Computed values

Crystal, System, Method, Remark, Result
sphalerite zinc monoselenide, Cr_Zn center, HSE, -, "nearest-neighbour Cr–Se distance, charge state +1 2.43 Å; off-center distance of the Cr dopant, charge state +1 0.08 Å"
interstitial O in amorphous InGaZnO4 (cooling rate of 3 × 10¹² K/s), averaged over sites, HSE, "a learned potential made the glass; not checked against measurements, and a related check on crystals missed", (0/2-) charge transition level above the VBM 1.66 eV